## a-SiO2 with an OH site density of 4.1 sites/nm², bis(ethylcyclopentadienyl)ruthenium adsorbed on a full inhibitor layer of trimethoxy(propyl)silane (bound by Si(nPr)(OMe)3 + H* → SiC5H13O2* + CH4O; 2.8 per nm²), 1.45 nm² cell
r²SCAN+rVV10 results
remark: not checked against measurements; one patch of a glass that a learned potential made; the slab has a lower form
molecular adsorption energy (negative if bound): -0.66 eV